DFT results

1. CdGeSi2O7 (space group C2): DFT-PBE effective mass of electrons 0.36 m_e
2. rhombohedral SrAl2TiO6 (space group R32), at 5 GPa: rSCAN (remark: doubtful) effective mass of electrons 1.90 m_e
3. Ge2ZrSiO6 (space group Pmm2), at 3 GPa: rSCAN theoretical bandgap 1.99 eV
4. hexagonal WReSe4 (space group P-6m2): DFT-r2SCAN near-Fermi-level density of states (DOS, window half-width ≈ 0.2 eV) 0.373 states/eV per atom, spin polarization P close to the Fermi level 73.20 %, highest spin magnetic moment among all atomic sites 0.780 Bohr magnetons